rock salt GdP by r²SCAN+D3(BJ) -> ΔEf -1.8 eV per atom
ordered Cd0.5Hg0.5S in P3m1, #156, P3m1 ordered phase, 17% dissimilar pairs by PET-MAD-S 1.6+D3(BJ) (machine-learned potential) -> ΔEf -0.6 eV per atom
CoFe in P-6m2 by BLYP -> ΔEf 0.2 eV per atom
LuScSi2O7 in C2, #5 by GGA-PBE (remark: doubtful: it includes the strain energy of another functional's geometry) -> ΔEf -3.1 eV per atom
Ba2PbP2 in P-4m2, #115 by GGA-PBE -> ΔEf -0.6 eV per atom
GdPtHgCd in F-43m, #216 by GGA-PBE -> ΔEf -0.6 eV per atom
K5Cd2As3 in I4/mmm, #139 by GGA-PBEsol -> ΔEf -0.2 eV per atom
CrSe in F-43m by DFT-LDA (remark: doubtful: it includes the strain energy of another functional's geometry) -> ΔEf 0.1 eV per atom
Cr2B in I4/mcm by SevenNet-l3i5 (machine-learned potential) -> ΔEf -0.4 eV per atom
TaC in P-62m, #189 by GGA-PBEsol (remark: doubtful: it includes the strain energy of another functional's geometry) -> ΔEf -0.2 eV per atom; vs expt.: TaC (Fm-3m): formation enthalpy = -144.1 kJ/mol, or -0.7467 eV/atom (298 K)
HfZrTi2Se8 in Pmm2, #25 by GGA-PBEsol -> ΔEf -1.1 eV per atom
SrCaTi2O6 in P4/mmm by GGA-PBEsol -> ΔEf -3.2 eV per atom
W3Mn3B4 in Amm2 by GGA-PBEsol -> ΔEf -0.4 eV per atom
TlMgLaMoO6 in F-43m, #216 by DFT-LDA (remark: doubtful: it includes the strain energy of another functional's geometry) -> ΔEf -2.5 eV per atom
RbAgS in I4/mmm by SevenNet-0+D3(BJ) (machine-learned potential) -> ΔEf -0.7 eV per atom
Pt2PdNiSi4 in Pm, #6 by GGA-PBE -> ΔEf -0.6 eV per atom